Computed values

Ba₂Cu₆As₅ (I4/mmm) | r2SCAN | formation energy -0.47 eV per atom
Ca4AsBr5 (C2/m) | r2SCAN+rVV10 shifted to the HSE06 gap | calculated onset above band gap 0.04 eV | onset of direct absorption at 10 per μm 3.70 eV | direct absorption at 589 nm 0.00 per μm | efficiency of an ideal solar cell 0.5 μm thick by direct absorption 8.3 %
LiFeGaF₆ (P4₂nm) | r2SCAN+U | energy above hull 0.0 meV/atom | density 4.14 g/cm³
MgZn (Pmma) | r2SCAN | permittivity at 633 nm (ε1) -32 | permittivity at 633 nm (ε2) 21
Nb₁₂RuSn₃ (Pmmm) | r2SCAN | volume 18.2 Å³ per atom
MnHf4N5 (I4/m) | r2SCAN | states at the Fermi level 0.19 per eV per atom
CaAg₂GeSe₄ (I222) | r2SCAN+rVV10 | mean Bader charge (Ag) 0.31 e | mean Bader charge (Ca) 1.56 e | mean Bader charge (Ge) 1.02 e | mean Bader charge (Se) -0.80 e
baylissite (K₂Mg(CO₃)₂·4H₂O) | r2SCAN+rVV10 shifted to the HSE06 gap | refractive index at 589 nm (perpendicular to the bc plane) 1.50 | refractive index at 589 nm (along b) 1.52 | refractive index at 589 nm (along c) 1.56; vs experiment: refractive index 1.485 (baylissite, at 589 nm)
K2CaSi4O10 (P-1) | r2SCAN shifted to the HSE06 gap | onset of direct absorption at 1 per μm 6.64 eV | calculated onset above band gap 0.45 eV | onset of direct absorption at 10 per μm 8.21 eV | direct absorption at 589 nm 0.00 per μm | efficiency of an ideal solar cell 0.5 μm thick by direct absorption 0.0 %
CsBa₂Ti₂F₁₁ (I4̄m2) | r2SCAN+U | formation energy -3.83 eV per atom
LaY3Sb4 (Cmmm) | r2SCAN+rVV10 | shear modulus 38.5 GPa | Young's modulus 95.9 GPa | Poisson ratio 0.25 | density 6.00 g/cm³ | hydrostatic bulk modulus 63.2 GPa | universal anisotropy index 1.2
LaRh3PtB (P6/mmm) | r2SCAN | electrons per atom (filled shells, La 5d) 2.0 | band centre from the Fermi level (filled shells, La 5d) -2.85 eV | electrons per atom (filled shells, La 4f) 0.2 | band centre from the Fermi level (filled shells, La 4f) -1.89 eV | electrons per atom (filled shells, Rh 4d) 8.2 | band centre from the Fermi level (filled shells, Rh 4d) -2.61 eV